{"compound": "rupture of the Ta–O linkage of TaO(OH)2-OTaO(OH)2 (a molecular model of Ta2O5) in water on attack by HO2⁻ (whose O–O linkage stays intact)", "system": "3 additional explicit water molecules, 1 M etchant, pathway in which the metal first binds the incoming group", "method": "ωB97M-V/C-PCM//B3LYP-D4", "remark": "this method missed its lab check; includes the metal's uptake of water; the metal may hold too few waters; forms with a further bridge, which can be much lower, were left out", "Gibbs energy of the reactant complex relative to the separated reactants (25 °C) [kJ/mol]": -120.4, "Gibbs energy of the first intermediate relative to the separated reactants (with the bond whole and a new group other than water on the metal, 25 °C) [kJ/mol]": -174.3, "Gibbs energy of the second intermediate relative to the separated reactants (with the bond whole and a new group other than water on the metal, 25 °C) [kJ/mol]": -164.0, "Gibbs energy of the third transition state relative to the separated reactants (Ta-O forms and 2 H transfers, 25 °C) [kJ/mol]": -154.2, "Gibbs energy of the third intermediate relative to the separated reactants (with the bond whole and a new group other than water on the metal, 25 °C) [kJ/mol]": -190.1, "Gibbs energy of the product complex relative to the separated reactants (25 °C) [kJ/mol]": -139.1}